Calculated properties

r2SCAN run on Sr2CN2ClBr [Cm] (remark: doubtful) finished: direction-averaged hole mass mh (harmonic mean) = 1.958 m_e